Calculated properties

Crystal & Theory & Remark & Δ_rE for separately adsorbed species [eV] \\
\hline
Ru(10-15): H2* → 2 H* & optB88-vdW//rev-vdW-DF2 & not checked against measurements & -0.67 \\
SiSiSi* dissociation to Si2* + Si* at the (321) surface of molybdenum & rev-vdW-DF2 & not checked against measurements; an adsorbate's atoms are at most weakly bonded to each other & -0.11 \\